r2SCAN+rVV10 gives the reaction EtOH → OEt* + H* (by O-H scission, with the H going to the surface's N; EtOH = ethanol) on bare cubic TaN(100), distorted (1.54 nm² cell) (remark: a structure isn't fully relaxed; the ideal slab's distortion is peculiar to this cell) a newly formed H-N bond length in the product of 1.03 Å. r2SCAN+rVV10 gives the reaction Mo(NtBu)2(NMe2)* + H2 → MoH(NtBu)(NHtBu)(NMe2)* on amorphous Ta2O5 surface with 4.7 OH groups per nm² after bis(tert-butylimido)bis(dimethylamido)molybdenum reacts with O-H* to form O-Mo(NtBu)2(NMe2)* and release dimethylamine (supercell area of 1.27 nm²) (remark: one patch of a glass that a learned potential made; the reference surface relaxed to a lower form; the slab has a lower form) a newly formed H-N bond length in the product of 1.04 Å and a newly formed Mo-H bond length in the product of 1.71 Å. r2SCAN+rVV10 predicts that the reaction C8H11O2Si* + H2 → C8H12O2Si + H* at a full inhibitor layer of trimethoxy(phenyl)silane (bound by SiPh(OMe)3 → SiC8H11O2* + CH3O*; 1.1 per nm²) on clean TiN(100) surface (supercell area of 1.78 nm²) (remark: other bonds change too) has a newly formed H-N bond length in the product of 1.03 Å. r2SCAN+rVV10 predicts that the reaction Mo(NtBu)2(NMe2)* + H2 → MoH(NtBu)(NHtBu)(NMe2)* on β-Si3N4(0001) with 6.0 OH and 6.0 NH per nm², carrying the product of O-H* + Mo(NtBu)2(NMe2)2 → O-Mo(NtBu)2(NMe2)* + HNMe2 (1.50 nm² cell) (remark: the precursor's own reaction is doubtful; the slab has a lower form) has a newly formed H-N bond length in the product of 1.02 Å and a newly formed Mo-H bond length in the product of 1.70 Å.